* amorphous In-Ga-Zn oxide (In:Ga:Zn = 10:1:1), O atom (neighbours In at 2.10 Å (which has 5 O), In at 2.10 Å (5 O), In at 2.19 Å (6 O)), defect-free, quenched sample 2, 1 eV broadening, energy scale calibrated to ZnO's measured peak: r2SCAN with a full core hole (remark: such values missed their lab check; a learned potential made the glass) onset of the O K-edge absorption (where the cross-section reaches 0.25 Mb) 531.14 eV, centroid of the O K-edge absorption (over 528 to 548 eV) 537.98 eV, peak energy of the O K-edge absorption (1st of 4 peaks) 533.0 eV, peak energy of the O K-edge absorption (2nd of 4 peaks) 535.9 eV, peak energy of the O K-edge absorption (3rd of 4 peaks) 537.9 eV, peak energy of the O K-edge absorption (4th of 4 peaks) 544.7 eV
* amorphous In-Ga-Zn-O (In:Ga:Zn = 3:1:1), O atom (of a hydroxyl; neighbours In at 2.20 Å (which has 5 O), In at 2.21 Å (6 O), In at 2.38 Å (6 O); H at 1.009 Å; 1.01 Å from the defect) at interstitial H (charge +1; as a hydroxyl; nearest metals In at 2.6 Å, In at 2.6 Å, In at 2.8 Å, In at 2.9 Å and In at 3.1 Å), 1 eV line broadening, absolute energy scale set by the measured peak of ZnO: LAK with a full core hole on r2SCAN geometries (remark: such values missed their lab check; a learned potential made the glass) onset of the O K-edge absorption (where the cross-section reaches 0.25 Mb) 533.27 eV, centroid of the O K-edge absorption (over 528 to 548 eV) 539.03 eV, peak energy of the O K-edge absorption (1st of 2 peaks) 534.7 eV, peak energy of the O K-edge absorption (2nd of 2 peaks) 538.9 eV